## HfO2/SiO2 on strained Si0.75Ge0.25(001) lattice-matched in plane to Si, Si vacancy with added 3 H (charge -1; 3.2 Å into the Si0.75Ge0.25 from the Si0.75Ge0.25/SiO2 interface at the channel's upper face; nearest its centre are H at 1.0 Å, H at 1.1 Å and H at 1.2 Å) in a stack
PBEsol on HSE06 geometries results
remark: atoms' shifts narrowly missed their lab check; one small model of the interface; the alloy is an ordered stand-in
defect-induced initial-state Si 2p binding-energy shift for one atom 3.9 Å from the defect center (lower-valued of 2 site types at that distance): -0.36 eV
defect-induced Si 2p core-level binding energy shift (initial-state approximation, single atom at 3.9 Å from the defect centre, higher-valued of 2 groups there): -0.29 eV
defect-induced initial-state Si 2p binding-energy shift for one atom 4.0 Å from the defect center (lower-valued of 2 site types at that distance): -0.48 eV
defect-induced ΔEB(Si 2p) (initial state, averaged over 2 atoms 4.0 Å from the defect center, higher of 2 distinct values there): -0.27 eV
defect-induced Si 2p BE shift without final-state effects (mean of 2 atoms 4.1 Å from the defect center): -0.31 eV
Ge 2p ΔBE due to the defect (initial state, single atom, r = 4.4 Å from the defect centre): -0.30 eV

## α-Al2O3, Si_Al-Ga_Al complex, charge 0, spin 1/2, about C3 symmetry, nucleus: Si with 6 O at 1.81 to 1.82 Å, part of the defect, 2.9 Å from the atom with the most spin
DD-PBE0 on HSE06 geometries results
remark: this charge is never the stable one; the isotropic part lacks core polarization
²⁹Si Fermi contact term: 3.50 MHz
axial component b of the ²⁹Si hyperfine tensor (A∥ = a + 2b): -0.48 MHz

## clean rutile TiO2(110), surface Ti atom (bonded to 5 O, and to Si of the adsorbate; 1.2 Å below the adsorbate-free surface's top heavy atom) beside the adsorbed product of the step Si2Cl6 → SiCl3* + SiCl3* (SiCl3 = trichlorosilyl), adsorption density 0.87 nm⁻²
r2SCAN ΔSCF on r2SCAN+rVV10 geometries results
remark: its lab check passed, but had no case like this; the product may have lower forms; less sure for a transition metal in a compound
ΔEB(Ti 2p3/2) relative to the substrate line: -0.48 eV
initial-state contribution to the substrate-referenced titanium 2p3/2 binding-energy shift: -0.28 eV
relaxation contribution to the Ti 2p3/2 chemical shift with respect to the substrate peak: -0.20 eV

## indium zinc oxide (amorphous, 1 In per 5 Zn), O atom (bonded to 4 Zn; 3.84 Å from the defect) at interstitial H (charge +1; as a hydroxyl; nearest metals Zn at 2.2 Å, Zn at 2.4 Å, Zn at 2.6 Å, Zn at 2.7 Å and In at 2.8 Å)
HSE06 on r2SCAN geometries results
remark: such values missed their lab check; a learned potential made the glass
¹⁷O quadrupole coupling constant (C_Q): -3.13 MHz

## amorphous In-Ga oxide (In:Ga = 1:5), O atom (bonded to 1 In and 2 Ga; 2.96 Å from the defect) at interstitial H (charge -1; as H on metal; nearest metals Ga at 1.6 Å, Ga at 2.1 Å, In at 2.9 Å, Ga at 3.0 Å and Ga at 3.0 Å)
r²SCAN results
remark: not checked against measurements; a learned potential made the glass; usually not the lowest form at this charge; without the cell's charged background, about 0.2 eV higher per unit of positive charge; with the core hole its sign may differ
O 1s binding energy shift in the initial-state approximation, relative to the O mean in the pristine film: -0.21 eV
initial-state O 1s core-level binding energy shift relative to the same atom in the defect-free structure: 0.06 eV

## exchange reaction W(CH3)3Br2(g) + Al(CH3)3(g) → W(CH3)4Br(g) + Al(CH3)2Br(g)
transition-state theory with Eckart tunneling on ωB97M-V//ωB97X-D3(BJ) results
remark: not checked against measurements; overstated, as the saddle lies below the reactants; strong spin-orbit coupling is left out
log10 of the reaction efficiency k/k_coll at 100 °C in the high-pressure limit: -5.0
log10 of the reaction efficiency k/k_coll at 200 °C in the high-pressure limit: -5.1
log10 of the reaction efficiency k/k_coll at 300 °C in the high-pressure limit: -5.2
log10 of the reaction efficiency k/k_coll at 400 °C in the high-pressure limit: -5.2

## gallium zinc oxide (amorphous, 1 Ga per 5 Zn), O atom (bonded to 4 Zn; 3.55 Å from the defect) at interstitial H (charge +1; as a hydroxyl; nearest metals Zn at 2.4 Å, Zn at 2.5 Å, Zn at 2.5 Å, Zn at 2.6 Å and Zn at 2.8 Å)
r²SCAN results
remark: such values missed their lab check; a learned potential made the glass; includes a lasting rearrangement of the glass; the sign means little, as η is near 1
¹⁷O quadrupole coupling constant (C_Q): 2.45 MHz
asymmetry parameter of the nuclear quadrupole interaction: 0.99

## tetragonal SrTiO3, Cr_Ti, charge +1, spin 1/2, about C1 symmetry, nucleus: Ti with 6 O at 1.83 to 2.09 Å, 3.94 Å from the atom with the most spin
HSE results
remark: hardly checked against measurements for such a metal; some of the distortion may be the host's own
⁴⁷Ti isotropic hyperfine coupling constant: 0.67 MHz
dipolar hyperfine constant T for ⁴⁷Ti (A∥ = a_iso + 2T): -0.04 MHz

## isolated Cl atom on a free-standing pristine graphene sheet, translocation transition state
HSE06-D3(BJ) on r2SCAN+rVV10 geometries results
remark: bonds of the sheet break open
M_tot (spin): 1 μ_B

## W(100) slab with a single Nb-for-W substitution at 3.1 Å depth
rev-vdW-DF2 results
remark: this method missed its lab check on pure metals
substitutional formation energy E_form (Nb supplied by solid niobium, W removed to solid tungsten): -0.31 eV
energy of segregation from the corresponding site 4.6 Å deep to this site (negative if favorable): -0.14 eV

## zinc-blende GaAs, Hf_Ga, charge 0, spin 1/2, about D2 symmetry, nucleus: Hf with 4 As at 2.58 to 2.59 Å, part of the defect and with the most spin
HSE results
remark: hardly checked against measurements for such a metal; the orbital term is left out, and may be large; the isotropic part lacks core polarization
¹⁷⁷Hf Fermi contact hyperfine interaction: -4.58 MHz
¹⁷⁷Hf dipolar HFC A_dip (A∥ = A_iso + 2A_dip): 9.39 MHz

## zinc-blende InAs in F-43m, Cd_In, -1 charge state, 1 × 10²⁰ defects per cm³, excluding phonon scattering by free carriers
HSE06 (partly with r2SCAN force constants) + T-matrix and Boltzmann transport results
remark: the same calculation in r2SCAN missed its lab check on dopants that give free carriers; the defect's scattering is probably a little low
200 K lattice thermal conductivity: 34.7 W/m-K
400 K lattice thermal conductivity: 16.6 W/m-K
600 K lattice thermal conductivity: 10.4 W/m-K

## the gas-phase abstraction Cu(dmap)2 + OH → Cu(CH3N(CH2)CH2CH(CH3)O)(dmap) + H2O, dmap: 1-dimethylamino-2-propoxide
PBE0-D3(BJ)//ωB97X-D3(BJ) results
remark: the same calculation in ωB97M-V missed its lab check on transition metals' reaction enthalpies
ΔH_rxn at 298 K: -170.4 kJ/mol

## Ir in Fm-3m, vacancy-assisted Sb migration, replacing iridium, with an iridium-site vacancy as its partner
PBEsol on r2SCAN geometries results
remark: not checked against measurements
3D migration barrier: 2.83 eV
highest saddle-point energy for solute jumps, relative to the most stable solute–vacancy pair: 0.80 eV
solute–vacancy binding enthalpy at 0 K (positive when the pair is bound): 0.61 eV

## SiO2(101) (α-cristobalite, 4.9 single silanols/nm²), band of the O-H stretch of weakly hydrogen-bonded OH bonded to Si (the 3rd highest in wavenumber of 3 such; one mode per cell) at the reacting site after the step O-H* + HfI4 → O-HfI3* + HI, 1.6 nm² per periodic cell
GGA-PBEsol results
remark: not checked against measurements; the product may have lower forms; rough, from few k-points
IR intensity per cell summed over both in-plane directions: 890 km/mol

## the reaction Mo(NH3)P(PF3)4* → Mo(NH3)P(PF3)3* + PF3* on Mo/N-terminated β-Mo2N(001)
rev-vdW-DF2 results
breaking Mo-P bond distance at the TS: 3.40 Å
imaginary frequency of the transition state (magnitude, rigid slab): 66 cm-1
net Bader charge on the adsorbate in the activated complex: -1.36 e
ΔZPE‡ (forward): -0.06 eV

## 4H-SiC, H_i-Si_C complex, quasi-cubic (k) C site, total magnetic moment 0 μB for q = +1 and 1 μB for q = 0, metastable configuration for q = 0
r²SCAN results
remark: one charge is never the lowest (negative U); such energies were too low in their lab check
vertical emission energy for recombination of a conduction band electron with the defect in charge state +1: 0.28 eV
vertical optical transition energy for electron ionization at q = 0: 1.47 eV
vertical emission energy for recombination of a valence band hole with the defect in charge state 0: 1.13 eV
Franck-Condon photoionization energy for hole release from charge +1: 2.32 eV

## wurtzite ZnO in P6_3mc, Ce_Zn, +2 charge state, 1 × 10²⁰ defects per cm³, excluding phonon scattering by free carriers
r2SCAN + T-matrix and Boltzmann transport results
remark: this method missed its lab check on dopants that give free carriers; the defect's scattering is probably a little low
lattice thermal conductivity perpendicular to the c axis at 300 K: 21.8 W/m-K
κph(300 K) along c: 23.6 W/m-K

## SiH2I2 on the unpassivated, Ti-terminated (111) surface of TiN, coverage 1.08 per nm², reacted: split into SiH (on Ti), H (on Ti) and 2 × I (on Ti), 1 Si-H and 2 I-Si bonds opened
vdW-DF2 results
shortest I(adsorbate)-Ti(surface) bond length: 2.86 Å

## Cl diffusion along the Σ5 (001) twist grain boundary in fcc Cu
GGA-PBEsol results
remark: the same calculation in r2SCAN missed its lab check; may depend on the cell's width
activation energy difference relative to bulk diffusion, along the easiest direction: -0.63 eV
activation energy in the easiest direction minus the bulk value, plus the segregation energy: -1.43 eV

## an adlayer of atomic F on Al-terminated NiAl(100), 1.0 nm² cell
optB88-vdW//rev-vdW-DF2 results
remark: not checked against measurements; the surface itself rearranges
average formation energy per adsorbate at a coverage of 14.1 nm⁻², relative to gas-phase F2: -4.73 eV

## HfO2 (amorphous) on MoS2 (monolayer), O atom (bonded to 3 Hf at 2.02 to 2.13 Å; 1.8 Å from the defect's centre; 3.3 Å into the amorphous HfO2 from the interface) at an O vacancy (charge +2; 4.2 Å into the amorphous HfO2 from the interface) in a stack
HSE06 ΔSCF on HSE06+D3(BJ) geometries results
remark: atoms' shifts narrowly missed their lab check; one small model of the interface
ΔEB(O 1s) relative to the same atom in the defect-free system: 1.15 eV

## zinc-blende GaP, Si_Ga-N_P complex, ground-state configuration in each charge state
DD-r2SCAN results
remark: not checked against measurements
lowest principal value of the elastic dipole tensor for q = -1, EF = E_VBM (positive = expansive): -20.2 eV
intermediate principal value of the elastic dipole tensor (positive = expansive) for charge state -1, Fermi level at the VBM: -14.6 eV
largest principal value of the elastic dipole tensor in charge state -1 with the Fermi level at the VBM (positive for lattice expansion): 2.9 eV

## near-interface V_Ga-2H complex at Al2O3 on GaN(0001), at a depth of 0.8 Å in GaN, measured from interface 1 between its Ga face (0001) and Al2O3
HSE results
remark: one site in one model; this method missed its lab check
one third of the trace of the 14N hyperfine tensor A, atom with the most spin, charge state 0: 31.2 MHz

## Ru(cyclo[CH2CHCHCHCHCH]) adsorbed on Ru(0001) precovered with 3.9 CO per nm², slab cell with a surface area of 1.02 nm²
r2SCAN+rVV10//rev-vdW-DF2 results
remark: the same calculation in rev-vdW-DF2 missed its lab check on clean surfaces; it binds differently on the clean surface
adsorption energy relative to that on the clean surface (positive = destabilized): 0.15 eV

## bare Ge(100) in the p(2×2) buckled-dimer reconstruction, C atom (bonded to H, 2 C and Pt) of intact adsorbed Pt(MeCp)Me3, adsorption density 0.78 nm⁻²
r2SCAN on r2SCAN+rVV10 geometries results
remark: partly dissociated, with a bond stretched by over 18%; at best metastable, as a reacted form is lower
ground-state q_Bader(C): -0.06 e

## Ga1 In1 O4 Zn1 in P2/m, O_i-O_i complex, ordered cations, spin moment of 1 μB in the +1 charge state and 0 μB in the 0 charge state
HISS results
remark: one charge is never the lowest (negative U); the pair isn't bound at some charges; this method missed its lab check
E(+/0) - E_VBM: 1.16 eV
E_CBM - E(+/0): 2.89 eV

## MoOCl4* → MoCl4* + O* on tetragonal MoSi2(112), Si-terminated, 6.5 CH3 nm⁻² precoverage, slab cell with a surface area of 1.24 nm²
rev-vdW-DF2 results
remark: this method missed its lab check on clean surfaces' barriers; the layer has a lower arrangement that the search missed; the saddle has no imaginary mode on a rigid slab; the surface itself rearranges; the layer rearranges into a higher form than its reference, and a lower one may exist; may include a further rebuilding of the surface; the clean surface's value is doubtful
ΔEa,app (covered − clean), with gas-phase reference states: 2.72 eV

## diamond cubic Si in Fd-3m, Cr_i-Zn_Si complex, charge -1, spin 5/2, about C3v symmetry, nucleus: Si with 4 Si at 2.32 to 2.41 Å and 1 Cr at 2.51 Å, 2.51 Å from the atom with the most spin, mean of 3 alike
DD-PBE0 on HSE06 geometries results
remark: the isotropic part lacks core polarization
²⁹Si Fermi contact term: 8.50 MHz
axial component b of the ²⁹Si hyperfine tensor (A∥ = a + 2b): 0.89 MHz

## SiH3SiH2 adsorbate on tetragonal WSi2(112) (Si termination) precovered with N(CH3)2 at 4.0 nm⁻², slab cell with a surface area of 1.24 nm²
rev-vdW-DF2 results
net adsorbate charge (Bader partitioning of the electron density): -0.10 e
ΔΦ (after minus before adsorption): 0.28 eV
largest harmonic frequency of the adsorbed species: 2153 cm-1

## an extra V atom in amorphous Ru50Ti50, relaxed from the largest voids, mean over sites
PBEsol on r2SCAN geometries results
remark: the same calculation in r2SCAN missed its lab check; a learned potential made the glass; other atoms move most in some hops; single hops understate the barrier to diffusion
smallest single-jump activation barrier: 1.13 eV

## ferroelectric orthorhombic HfO2, Sr_Hf-Si_Hf complex, charge -2, C1 symmetry, local vibrational mode: the highest of 3
r²SCAN results
remark: its lab check passed, but had no case like this
vibrational frequency in the harmonic approximation: 883 cm-1
wavenumber ν̃ in the harmonic approximation (Si-30 replacing Si-28 on the defect's Si site): 877 cm-1